First-principles data

Formula & Symmetry & Case & Functional & Remark & Result \\
\hline
Ga$_{2}$Zn$_{2}$Ag$_{7}$ & Imm2 & (0 1 0)-oriented surface, 5.9 Å thick film & DFT-r2SCAN & - & E$_{surf}$ 0.81 J/m² \\
Ni$_{3}$Hf$_{2}$ & Cmce & - & DFT-r2SCAN & - & D(E) averaged from about 0.4 eV below to about 0.4 eV above E$_{F}$ 0.872 states/eV per atom \\
Cd2Zn2S3Se & P2 & Sb substituting for Se, 1 in 4 & DFT-r2SCAN & - & lattice parameter a 8.071 angstrom; unit cell dimension b 5.744 angstrom; c-axis lattice parameter 8.968 angstrom; ⟨d⟩ from the doped site to its 4 NNs 2.666 angstrom; change in cell volume per atom 1.448 % \\
Na2Pb2S3 & C2/m & - & DFT-PBEsol & - & transverse sound velocity v$_{t}$ of the polycrystalline aggregate 1.724 km/s; Debye temperature (elastic) 187.4 K \\
germanium carbide & P6$_{3}$/mmc & neutral interstitial He atom ($\mathrm{He_{i}}$), 36-atom supercell & rev-vdW-DF2 & - & calculated widest DOS gap near the Fermi level E$_{F}$ 0.314 eV; calculated energy gap between occupied and unoccupied states 0.314 eV \\
V$_{2}$TiBaO$_{8}$ & C2/m & neutral missing Ba atom ($\mathrm{Va_{Ba}}$), 48-atom supercell & DFT-r2SCAN & - & total spin moment m$_{s}$ of the cell 2 μ_B; maximum local spin moment 0.152 μ_B \\
CsCl-type YAl & - & (1 1 0)-oriented surface, 12.6 Å thick film & DFT (LDA) & - & electron work function 3.70 eV \\
GaCuHfSc & F$\bar{4}$3m & (1 1 0)-oriented surface, 4.6 Å thick film & DFT-r2SCAN & - & electron work function 3.64 eV \\
Ga$_{2}$IrZr & Cmcm & (0 0 1)-oriented surface, 12.8 Å thick film & DFT-HSE06 & - & electron work function 4.22 eV \\
Ga$_{6}$In$_{2}$Se$_{7}$S & P3m1 & Cl dopant on a Se site (ClSe) (site 3 of 7), substituted fraction x = 1/21 & DFT-r2SCAN & - & calculated widest DOS gap near the Fermi level E$_{F}$ 1.075 eV; calculated energy gap between occupied and unoccupied states 0.000 eV \\
Co$_{6}$Ir$_{6}$WMoTa$_{2}$ & Imm2 & - & DFT-PBEsol & - & D(E) averaged from about 0.4 eV below to about 0.4 eV above E$_{F}$ 0.736 states/eV per atom; VRH shear modulus G 165.8 GPa; E$_{Hill}$ 425.1 GPa; maximum zone-centre vibrational frequency of the computational cell 262.5 cm-1; formation energy referenced to the Amm2 phases of TaWIr$_{3}$Co$_{3}$ and TaMoIr$_{3}$Co$_{3}$ 0.119 meV per atom; Poisson's ratio from the Hill-averaged bulk and shear moduli 0.281 \\
Zn$_{3}$Pt$_{2}$Sc & P6/mmm & neutral Zn antisite on the Pt site (ZnPt), vs. pure elements, 36 atoms/cell & MACE-MPA-0 (machine-learned potential) & - & E$_{f}$ 0.85 eV \\
Ba6Mg7 & R-3m & - & DFT-PBEsol & - & D(E) averaged from about 0.4 eV below to about 0.4 eV above E$_{F}$ 1.050 states/eV per atom \\
CsCl-type AlPd & - & Ga dopant on an Al site (GaAl), substituted fraction x = 1/16 & DFT-HSE06 & doubtful: it includes the strain energy of another functional's geometry & substitutional energy 0.60 eV \\
Cu$_{4}$NiCa & P$\bar{6}$m2 & Mg dopant on a Ca site (MgCa), doped with 25% magnesium & DFT (LDA) & - & D(E) averaged from about 0.4 eV below to about 0.4 eV above E$_{F}$ 0.380 states/eV per atom \\
NiIrO$_{4}$ & I4$_{1}$md & - & LDA (VWN) & - & D(E) averaged from about 0.4 eV below to about 0.4 eV above E$_{F}$ 0.682 states/eV per atom; maximum local spin moment 0.000 μ_B \\